First-principles data

compound, system, method, remark, result
amorphous Ga2O3, "Ga atom (bonded to 5 O at 1.78 to 2.06 Å), defect-free, melt-quenched sample 2", r2SCAN meta-GGA, such values missed their lab check; a learned potential made the glass, NQCC C_Q for Ga-71 -12.2 MHz; quadrupole asymmetry parameter η 0.14
amorphous InGaZnO4, "Ga atom (bonded to 4 O at 1.84 to 1.87 Å) (the 2nd highest in coupling of 3 such), defect-free, quenched sample 8", HSE06 on r2SCAN geometries, such values missed their lab check; a learned potential made the glass, NQCC C_Q for Ga-71 10.3 MHz